First-principles data

r2SCAN+rVV10 with dielectric-dependent hybrid r2SCAN band edges gives a cubic zinc sulfide (110)/copper gallium sulfide (110) stack a band offset VBM(ZnS) − VBM(CuGaS$_2$) of -1.24 eV.
r2SCAN+rVV10 with HSE06 band edges predicts that a tantalum pentoxide (110)/boron phosphide (110) stack has a band offset VBM(Ta$_2$O$_5$) − VBM(BP) of -2.87 eV and a band offset CBM(Ta$_2$O$_5$) − CBM(BP) of -0.13 eV.
r2SCAN+rVV10 gives KErS$_2$ (10$\bar{1}$1) on a ScAuSn (110) substrate an interface separation energy of 1.08 J/m^2, a shortest interatomic distance across the interface of 2.64 Å and an interfacial dipole shift of -1.95 eV.
r2SCAN+rVV10 with HSE06 band edges gives an iron(II) fluoride (001)/TbNiSb (100) stack (remark: 4f levels left out) a band offset VBM(FeF$_2$) − VBM(TbNiSb) of -1.88 eV and a band offset CBM(FeF$_2$) − CBM(TbNiSb) of 1.38 eV.
r²SCAN predicts that crystalline CdW on top of zirconia, with 7 O/nm² at the interface (remark: a learned potential made the glass; this method failed its lab check) has a Φ$_m$,eff of 4.400 eV.
r2SCAN+rVV10 with HSE06 band edges gives 1L-ZrSeS/1L-hafnium diselenide a band offset CBM(ZrSeS) − CBM(HfSe$_2$) of -0.113 eV.
HSE06 + SOC predicts that the indium arsenide/GaP$_{1-x}$Sb$_x$ (x = 0.875) heterojunction grown on InAs(001) has a band offset CBM(GaP$_{0.125}$Sb$_{0.875}$) − CBM(InAs) of 0.786 eV, a band offset VBM(InAs) − VBM(GaP$_{0.125}$Sb$_{0.875}$) of -0.544 eV, a calculated band gap of InAs of 0.300 eV and a calculated band gap of GaP$_{0.125}$Sb$_{0.875}$ of 0.543 eV.
r2SCAN+rVV10 gives the magnesium fluoride (101) (rutile type)–iridium (111) interface (remark: this method failed a lab check: a work of adhesion's change between two substrates) a work of interfacial separation per unit area of 0.54 J/m^2, a work of adhesion (lesser of the work of separation and twice the metal surface energy) of 0.54 J/m^2 and a wetting angle θ of 144 °.
r2SCAN+rVV10 predicts that TbHg (100) on a vanadium nitride (100) substrate has an interface separation energy of 2.64 J/m^2, a shortest interatomic distance across the interface of 2.28 Å and a contact potential difference Φ(TbHg) − Φ(VN) of -0.26 eV.
r2SCAN+rVV10 predicts that cobalt disilicide (111) on a tin selenide (100) (Pnma) substrate has a shortest interatomic distance across the interface of 2.63 Å and an interfacial dipole shift of 0.82 eV.
r²SCAN gives AgIr on top of hafnium oxide (remark: a learned potential made the glass) a metal work function after separation from the dielectric of 4.117 eV and a work per unit area to separate the interface without relaxation of 0.714 J/m^2.
r2SCAN+rVV10 with HSE06 band edges predicts that V$_3$Sb (100) on top of tribarium silicate (001) (remark: this method failed a lab check: a barrier's change between two metals on one substrate) has a barrier height Φ$_{Bn}$ of 2.01 eV and a barrier height Φ$_{Bp}$ of 2.93 eV.
r2SCAN+rVV10 predicts that OsAs$_2$ (010) on an In$_6$WO$_{12}$ (11$\bar{2}$0) substrate has an interface separation energy of 1.04 J/m^2, a shortest interatomic distance across the interface of 2.35 Å and an interfacial dipole shift of 0.31 eV.
r2SCAN+rVV10 gives F-43m TaRuSb(100) on Fm-3m SrS(100) an interface separation energy of 1.34 J/m^2, a shortest interatomic distance across the interface of 2.61 Å and an interfacial dipole shift of 2.00 eV.
r2SCAN with HSE06 band edges predicts that InGaP$_2$ (001) covered by nickel disilicide (remark: this method failed a lab check: a barrier's change between two contacts on one III–V crystal; this method failed a lab check: a barrier's change between two nitrides or other such compounds on Si or Ge) has a barrier height Φ$_{Bn}$ of 1.13 eV and a barrier height Φ$_{Bp}$ of 0.61 eV.
r2SCAN+rVV10 gives the V-terminated vanadium diboride (0001) (aluminium diboride type)–rhodium (111) interface (remark: this method failed its lab check) a work of interfacial separation per unit area of 6.14 J/m^2, a work of adhesion (lesser of the work of separation and twice the metal surface energy) of 5.34 J/m^2 and a wetting angle θ of 0 °.